DFT results

crystal, functional, remark, specific resistance [fΩ m²], mean electron reflection probability [%], conductance per area from the Landauer formula [×10¹⁵ S/m²]
Σ59 (553)[1-10] symmetric tilt grain boundary in fcc Al, r²SCAN + Landauer transport, this method missed its lab check, 0.370, 33.9, 0.9142